| Crystal | Space group | Functional | Result |
|---|---|---|---|
| Ni<sub>3</sub>HgIn<sub>2</sub>(10-10) surface | P6/mmm, no. 191 | DFT-r2SCAN | adsorption energy of the undissociated CO<sub>2</sub> molecule with the r²SCAN meta-GGA -0.22 eV |
| Ba<sub>2</sub>ScAlO<sub>5</sub> | P6<sub>3</sub>/mmc, no. 194 | DFT-HSE06 | total magnetic moment per atom 0.0 μB per atom |
| CsHf6GaSi9Te2 | P-4m2 | r2SCAN+rVV10 | enthalpy of formation -0.7 eV atom⁻¹ |
| NaCa<sub>3</sub>Mn<sub>6</sub>O<sub>16</sub> | Cm, no. 8 | DFT-r2SCAN | bulk modulus B 134 GPa |